Calculations on orthorhombic FeTeS (No. 31) with HSE06 yield a computed direct band gap of 1.86 eV, a computed electronic band gap E_g with SOC included of 1.14 eV and a computed smallest direct gap including spin–orbit coupling (SOC) of 1.83 eV.

Calculations on ZrCuSiAs-type LaMnAsO (P4/nmm) with HSE06 yield a computed direct band gap of 1.77 eV. Experiment gives LaMnAsO (P4/nmm) a band gap of 1.1 eV (ZrCuSiAs type, approximate value).

Calculations on rhombohedral MgCaAsBr (No. 166) with HSE06 yield a computed direct band gap of 3.28 eV and a computed electronic band gap E_g with SOC included of 2.52 eV.

Calculations on triclinic V4Zn3CaO12 (No. 2) with r2SCAN+U yield a computed direct band gap of 0.78 eV.